Calculated properties

Crystal	Space group	Case	Method	Remark	γ_surf [J m-2]
ordered Ga₀.₁₂₅Al₀.₈₇₅ (112̄0)	R3̄m, #166	4.1 Å slab	r²SCAN+D3(BJ)-ATM	doubtful: it includes the strain energy of another functional's geometry	1.16
Cd₃SSe₂ (100)	I4̄m2, #119	8.6 Å slab	PET-OMAD-S (machine-learned potential)	-	0.35